dried amorphous SiO2, with strained, exposed Si and 1.4 free OH per nm², N atom (bonded to 2 N) of intact adsorbed benzotriazole, coverage 0.69 per nm²
functional: PBEsol ΔSCF on r2SCAN+rVV10 geometries
remark: its lab check passed, but had no case like this; one small patch, and a learned potential made the glass; the surface is metastable, as it has a lower form; less sure, as electrons probably drifted into a level that the hole pulls down
N 1s core ionization energy (relative to the vacuum level of the surface with no adsorbate, calibrated using one experimental peak): 407.80 eV

Si₃N₄(0001) (β phase, NH₂: 6.0 nm⁻², NH: 6.0 nm⁻²), N atom (in ClH4HfN2; bonded to 2 H and Hf; one of 2 alike) of the adsorbed product of the step N-HfCl2(NH2)* + NH3 → N-HfCl(NH2)2* + HCl (earlier: HfCl4 binds at N-H and loses Cl as HCl, then NH3 replaces the grafted group's Cl with NH2, releasing HCl), at a coverage of 0.67/nm²
functional: r2SCAN ΔSCF on r2SCAN+rVV10 geometries
remark: its lab check passed, but had no case like this; the product may have lower forms
N 1s core ionization energy (relative to the vacuum level of the surface with no adsorbate, calibrated using one experimental peak): 400.80 eV
N 1s core-level shift with respect to the substrate line: 0.38 eV
initial-state component of the N 1s binding energy shift with respect to the substrate line: -0.29 eV
core-hole screening contribution to the N 1s BE shift relative to the substrate signal: 0.67 eV